Simulation summary

We ran LC-ωPBE-D3(BJ)/SMD//B3LYP-D4 on the aqueous-phase hydrolysis of the Ga-As linkage by H3O⁺ in the Ga(OH)2(H2O)-AsH2 cluster representing GaAs (hydrolytic pathway, 1 M etchant, 3 added explicit waters) (remark: this method missed its lab check; the change with temperature is unreliable; the metal has fewer neighbors than in many solids, so may react far more easily than its film; the metal may hold too few waters; ωB97M-V's barriers on metals are below measured ones) and found that its log10 k (Eyring, per bond, k in s⁻¹, 80 °C, 1 M etchant) is 3.8 and its log10 k (Eyring, per bond, k in s⁻¹, 160 °C, 1 M etchant) is 3.4. When the wet-etch step in which HF(aq) with HCl(aq) cleaves the Si-Si bond of Si(OH)3-SiH3 (cluster model of Si) (with 3 extra water molecules treated explicitly, 1 mol L⁻¹ preassembled etchant, via an associative pathway) is calculated with PBE0-D3(BJ)/SMD//B3LYP-D4 (remark: this method missed its lab check; the change with temperature is unreliable), the lg(k/s⁻¹) per bond from Eyring theory at 80 °C and c(preassociated etchant) = 1 mol/L is -2.8. When the aqueous cleavage of the Si-O bond of Si-OH at a corner of the cube Si8O12, whose other corners bear H (a cluster model of SiO2) by HF with H3O⁺ (with 3 extra water molecules treated explicitly, 1 mol L⁻¹ preassembled etchant, via an associative pathway) is calculated with PBE0-D3(BJ)/SMD//B3LYP-D4 (remark: this method missed its lab check; the change with temperature is unreliable), the lg(k/s⁻¹) per bond from Eyring theory at 80 °C and c(preassociated etchant) = 1 mol/L is 0.1. We ran PBE0-D3(BJ)/SMD//B3LYP-D4 on the aqueous cleavage of the Si-O bond of Si(OH)2F-OSiH3 (a cluster model of SiO2) by water (helped by acetic acid) (explicit solvation by 3 further H2O, 1 mol dm⁻³ etchant, by an associative mechanism) (remark: this method missed its lab check; the change with temperature is unreliable) and found that its log10 k (Eyring, per bond, k in s⁻¹, 80 °C, 1 M etchant) is 2.8. We ran ωB97M-V/C-PCM//B3LYP-D4 on the rupture of the silicon–silicon bond in a Si(SiH3)F2-SiH3 cluster representing silicon by HF together with H3O⁺ in aqueous medium (with 3 extra water molecules treated explicitly, 1 mol L⁻¹ preassembled etchant, via an associative pathway) (remark: this method missed its lab check; the change with temperature is unreliable) and found that its lg(k/s⁻¹) per bond from Eyring theory at 80 °C and c(preassociated etchant) = 1 mol/L is -9.5. We ran r²SCAN-D4/SMD//B3LYP-D4 on the breaking of the silicon–silicon bond in SiH2(OH)-Si(GeH3)3 (a molecular model of SiGe) by the F⁻ ion in water (explicit solvation by 3 further H2O, 1 mol dm⁻³ etchant, by an associative mechanism) (remark: this method missed its lab check; the change with temperature is unreliable) and found that its log10 k (Eyring, per bond, k in s⁻¹, 80 °C, 1 M etchant) is 5.5. When the cleavage of the Si–O bond in the Al silicate model cluster Si(OH)3-OAl(OH)2(H2O) by aqueous H3PO4 (explicit solvation by 3 further H2O, 1 mol dm⁻³ etchant, by an associative mechanism) is calculated with ωB97M-V/C-PCM//B3LYP-D4 (remark: this method missed its lab check; the change with temperature is unreliable; the metal has fewer neighbors than in many solids, so may react far more easily than its film; the metal may hold too few waters; forms with a further bridge, which can be much lower, were left out), the log10 k (Eyring, per bond, k in s⁻¹, 80 °C, 1 M etchant) is 3.5 and the log10 k (Eyring, per bond, k in s⁻¹, 160 °C, 1 M etchant) is 3.0. When the aqueous cleavage of the Si-Si bond of Si(OH)3-SiH3 (a cluster model of silicon) by F⁻ (1 further explicit water, etchant at 1 mol/L, associative path) is calculated with LC-ωPBE-D3(BJ)/SMD//B3LYP-D4 (remark: this method missed its lab check; the change with temperature is unreliable; with so few waters the separated reactants lie too high, so the etchant seems too reactive), the log10 k (Eyring, per bond, k in s⁻¹, 80 °C, 1 M etchant) is 8.4.